compound; space group; system; functional; remark; result
Co2B (dicobalt boride); #140; (100) surface, 7.4 Å film; HISS; -; net moment 1.00 μB per atom
Ti2V2GaS8; #44; Hf at the Ti position, 1 in 4; HSE06; doubtful: the run may have ended in a false, metastable or unconverged electronic or spin state; "density of states within about 0.4 eV of the Fermi level 0.040 states/eV per atom; spin polarisation near the Fermi level -63.87 %; net spin moment of the cell 6 μB; largest spin moment on one atom 2.053 μB"